Sn4Pb2Se5Te (P3m1); MACE-MPA-0 (machine-learned potential); E_form -0.45 eV atom⁻¹
CdHg3Zn2Se6 (cadmium mercury zinc selenide) (Cm); r2SCAN meta-GGA; E_form -0.51 eV atom⁻¹
intermetallic TiMo3 (Immm); HSE06 hybrid DFT (remark: doubtful: it includes the strain energy of another functional's geometry); E_form -0.12 eV atom⁻¹
Na3LiBe2S4 (sodium lithium beryllium sulfide) (Cm); DFT (PBEsol); E_form -1.13 eV atom⁻¹
intermetallic Rh3Sn (Pm-3m); vdW-DF3-opt2 (remark: doubtful: it includes the strain energy of another functional's geometry); E_form -0.22 eV atom⁻¹
RbAgSe (rubidium silver selenide) (P4/nmm); PET-OMat-S (machine-learned potential); E_form -0.64 eV atom⁻¹
intermetallic ScCu4Sn (F-43m); GAM; E_form -0.21 eV atom⁻¹
WIr4Al5 (P4/mmm); r²SCAN+rVV10 (remark: doubtful: it includes the strain energy of another functional's geometry); E_form -0.80 eV atom⁻¹
Ag2Ba2SeTeF2 (P4mm); PET-MAD-S 1.6+D3(BJ) (machine-learned potential); E_form -2.28 eV atom⁻¹
spinel V2ZnO4; r2SCAN meta-GGA (remark: not the ground state); E_form -2.39 eV atom⁻¹
Zr2CuZn (P4/mmm); r2SCAN meta-GGA; E_form -0.20 eV atom⁻¹
PbSnNaKBr6 (R3); LAK (remark: doubtful: it includes the strain energy of another functional's geometry); E_form -1.48 eV atom⁻¹